DFT results

compound; symmetry; case; functional; remark; result
amorphous mixed oxide of indium, gallium and zinc in the atomic proportions 3:2:1; -; "Ga atom (bonded to 4 O; to 5 O without the defect; 2.76 Å from the defect) at an O vacancy holding two H (charge +2; as one H on metal and a hydroxyl; the missing O was bonded to 1 In, 1 Ga and 1 Zn; nearest metals Zn at 1.9 Å, Ga at 1.9 Å, In at 2.3 Å, Ga at 3.3 Å and In at 3.7 Å)"; LAK on r2SCAN geometries; "such values missed their lab check; a learned potential made the glass; the sign means little, as η is near 1"; C_Q(⁷¹Ga) -13.4 MHz
CCCHCCF2* dissociating to CCCHCCF* + F* on Al/Cu-terminated θ-CuAl2(101); -; -; rev-vdW-DF2; not checked against measurements; surface reaction energy ΔE, each adsorbate in its own cell -1.42 eV
α-Al2O3; R-3c; Ca on Al's site next to a vacancy of O, charge 0, spin 1/2, about C1 symmetry, nucleus: Al with 5 O at 1.76 to 1.98 Å, 3.79 Å from the atom with the most spin; r2SCAN on HSE06 geometries; -; "²⁷Al nuclear quadrupole coupling constant (NQCC) 5.79 MHz; spin-up minus spin-down electron count in the atom's Voronoi cell 0.079 electrons"
diffusion of the interstitial B in bulk NiAl; -; -; DFT-PBEsol; the same calculation in r2SCAN missed its lab check; energy barrier for migration 0.15 eV
HfZrO4; Pc; Sc on Hf's site next to interstitial H, net spin 1 μB at charge -1 and 0 μB at charge -2; DFT (r2SCAN); "one charge is never the lowest (negative U); this method missed its lab check"; "(-/2-) level relative to the valence band maximum 2.24 eV; (-/2-) level's depth below the conduction band minimum 2.23 eV"
zincite (zinc(II) oxide); -; complex formed by a sodium-on-zinc substitution and a lithium interstitial, charge 0, Cs symmetry, local vibrational mode: the highest of 2; DFT (r2SCAN); "its lab check passed, but had no case like this; the structure may be metastable in r2SCAN"; "harmonic frequency 666 1/cm; harmonic mode frequency ω (defect Li as ⁶Li instead of ⁷Li) 701 1/cm"
O dangling bond (backed by two Al) with F in place of the O near the interface of amorphous Al2O3 on monolayer MoS2; -; 1.7 Å into the a-Al2O3 from interface 1; HSE06+D3(BJ); "one site in one model; not checked against measurements"; passivation reaction energy (negative if exothermic) exchanging atoms with F2 molecules and O2 molecules (Fermi level at mid-gap of monolayer MoS2) -2.71 eV
polar o-HfO2 with 6.25% of the cations replaced by Ho and 1.56% of the O sites left vacant as compensation; -; σ = 0, Hf30Ho2O63 SQS (one configuration), homogeneous P reversal through Pbcm, O anions traversing the metal planes; r2SCAN+rVV10; not checked against measurements; "ferroelectric switching barrier 163.8 meV per formula unit; relative energy of the reversed state (initial state = 0, dopants not redistributed) 3.1 meV per formula unit; spontaneous polarisation along c, taken as half the switched charge 67.3 μC/cm2"